{"formula": "RbK2Bi3S6", "sg": "P-3m1", "xc": "r2SCAN+rVV10", "formation energy [eV per atom]": -0.9}
{"formula": "Pt3Sr3As2", "sg": "R-3m, rhombohedral", "xc": "HSE", "formation energy [eV per atom]": -1.0}
{"formula": "AlZnRb2As2Br", "sg": "I-4m2, tetragonal", "xc": "r²SCAN", "formation energy [eV per atom]": -1.0}
{"formula": "Bi3Te2S2", "sg": "C2/m, monoclinic", "xc": "r2SCAN+rVV10", "formation energy [eV per atom]": -0.2}
{"formula": "BiSnGa", "sg": "R3m, rhombohedral", "xc": "r2SCAN+rVV10", "formation energy [eV per atom]": 0.1}
{"formula": "Zr3NdF15", "sg": "R3m, rhombohedral", "xc": "r²SCAN", "formation energy [eV per atom]": -4.1}
{"formula": "TiZr2Zn3N6", "sg": "P31m, trigonal", "xc": "r²SCAN", "formation energy [eV per atom]": -1.1}
{"formula": "BiIn2PtBa2As2", "sg": "P3m1, trigonal", "xc": "r2SCAN+rVV10", "formation energy [eV per atom]": -0.8}
{"formula": "VO (vanadium monoxide)", "sg": "R-3, rhombohedral", "xc": "r²SCAN", "formation energy [eV per atom]": -2.2, "experiment": "VO (face-centred cubic, Fm-3m): formation enthalpy = -431.8 kJ/mol, or -2.238 eV/atom (298 K)"}
{"formula": "ZnSi3P2", "sg": "Cmc2_1, orthorhombic", "xc": "HSEsol", "formation energy [eV per atom]": -0.1}
{"formula": "WLu6O12", "sg": "R-3, rhombohedral", "xc": "HSE", "formation energy [eV per atom]": -3.4}
{"formula": "ordered Mg0.25Zn0.75Sb2O4", "sg": "C222, orthorhombic", "xc": "r2SCAN+rVV10", "formation energy [eV per atom]": -1.6}
{"formula": "ordered Ga0.5Al0.5F3", "sg": "R-3, rhombohedral", "xc": "r²SCAN", "formation energy [eV per atom]": -3.4}
{"formula": "LiReO4 (lithium perrhenate)", "sg": "I4_1/a, tetragonal", "xc": "r2SCANh", "formation energy [eV per atom]": -1.9, "experiment": "LiReO4 (phase not stated): formation enthalpy = -1060.4 kJ/mol (298.15 K)"}
{"formula": "MoBa3N4", "sg": "P-42_1c, tetragonal", "xc": "r²SCAN", "formation energy [eV per atom]": -0.9}
{"formula": "La2Pb4O7", "sg": "P-1, triclinic", "xc": "HSE", "formation energy [eV per atom]": -2.0}
{"formula": "VTa9O25", "sg": "I-4, tetragonal", "xc": "r2SCAN+U", "formation energy [eV per atom]": -3.1}
{"formula": "AlSbB2O6", "sg": "C2/c, monoclinic", "xc": "rev-vdW-DF2", "formation energy [eV per atom]": -2.3}
{"formula": "Sn6In6LaTl3Te18", "sg": "R32, rhombohedral", "xc": "r2SCAN+rVV10", "formation energy [eV per atom]": -0.4}
{"formula": "SrSnSb2", "sg": "I-42d", "xc": "r²SCAN", "formation energy [eV per atom]": -0.5}
{"formula": "Hg2In4O2SeS4Cl2", "sg": "Pm", "xc": "r2SCAN+rVV10", "formation energy [eV per atom]": -1.0}
{"formula": "Mg12Sc2N3", "sg": "P-3m1, trigonal", "xc": "GGA-PBEsol", "formation energy [eV per atom]": -0.6}
{"formula": "SnZr2O2", "sg": "I4/mmm, tetragonal", "xc": "r²SCAN", "formation energy [eV per atom]": -2.3}
{"formula": "Al2Ge2O7", "sg": "C2/c, monoclinic", "xc": "r²SCAN", "formation energy [eV per atom]": -2.5}
{"formula": "SnAl2BeAs4", "sg": "I-42m, tetragonal", "xc": "HSE", "formation energy [eV per atom]": -0.4}
{"formula": "C16H20B2N2", "sg": "P21/c", "xc": "r2SCAN+D4", "formation energy [eV per atom]": 0.0}
{"formula": "CdGeS2", "sg": "R-3m, rhombohedral", "xc": "HSE06+D3", "formation energy [eV per atom]": -0.4}
{"formula": "HfYONTe", "sg": "P-3m1, trigonal", "xc": "r²SCAN", "formation energy [eV per atom]": -2.4}
{"formula": "FeMn2O3", "sg": "I-4m2, tetragonal", "xc": "r2SCAN+U", "formation energy [eV per atom]": -1.8}
{"formula": "BiTm6O12", "sg": "R-3, rhombohedral", "xc": "r²SCAN", "formation energy [eV per atom]": -3.3}
{"formula": "MgCoGa4", "sg": "Pmma", "xc": "r²SCAN", "formation energy [eV per atom]": -0.2}
{"formula": "Cu3TeSe2", "sg": "Imm2, orthorhombic", "xc": "r²SCAN", "formation energy [eV per atom]": -0.1}